## SbNO (space group Cc)
PET-OMAD-S (machine-learned potential) results
V/N: 20 A^3/atom

## Fr2CuAgSO3 (space group Cm)
HSE06 results
remark: doubtful: the cell and its end members may not have kept one structure
ΔE_mix vs. Amm2 Fr2CuAgO4 and Amm2 Fr2CuAgS4: 51.50 meV/atom

## LiVI3 (space group P63/mmc)
r²SCAN results
remark: not the ground state
magnetic moment per atom: 0.6 μB per atom

## Cr2AlB (space group P63/mmc), uniaxial strain ε = -1.6% along [11-20]
r²SCAN results
remark: without LO-TO splitting
ω_max(Γ): 729 cm-1

## Ca2BiInS5 (space group Cmc21)
GGA-PBEsol results
V/N: 23 A^3/atom

## AlBPSb (space group P3m1), biaxial ε∥ = +1%, (0001) plane
r2SCAN+D3(BJ) results
calculated E_gap: 0.9 eV

## Ru2CuAl3 (space group P4/mmm)
r²SCAN results
resistivity ρ at 300 K: 8 micro-ohm cm

## H6O2ICl (space group R3m), (0001) plane strained biaxially by -3%, remaining dimensions unchanged
PET-MAD-S 1.6+D3(BJ) (machine-learned potential) results
lowest optical phonon frequency at Γ (imaginary shown as negative): 78.22 cm-1

## BiTe2 (space group C2/m)
LDA results
D(E) averaged from about 0.2 eV below to about 0.2 eV above EF: 0.453 states/eV per atom

## RbNaNb2O6 (space group Pm)
SG4 results
remark: doubtful: the cell's symmetry or starting geometry may have kept it from a lower structure
average high-frequency dielectric constant: 5.333

## Mn5Ge (space group Cmmm)
PBEsol+DMFT results
largest local d moment surviving at long times in the paramagnet: 2.645 Bohr magnetons
max. d-shell μ_inst: 3.016 Bohr magnetons

## L12 Ag3In, shear strain of +3.38% between the [001] and [110] directions
r²SCAN results
remark: without LO-TO splitting
ω_max(Γ): 151 cm-1

## YRhAuIn (space group Pmmm)
rev-vdW-DF2 results
V/N: 20 A^3/atom

## LaPd5P (space group P4/mmm)
r²SCAN results
unit-cell parameter a: 4.089 Å
lattice parameter c: 7.180 Å
calculated density: 9.711 g/cm^3
average distance from each atom to its closest neighbor: 2.590 Å

## TaIr2In (space group I4/mmm)
GGA-PBEsol results
remark: doubtful
direction-averaged Drude plasma frequency: 3.091 eV
in-plane Drude plasma frequency: 1.970 eV
orientationally averaged ρλ figure of merit: 28.20 10⁻¹⁶ Ω m²
in-plane ρ0 × λ (⊥ c): 50.15 10⁻¹⁶ Ω m²

## Hf2NbSb (space group P4/mmm)
HSE12s results
calculated E_gap: 0.0 eV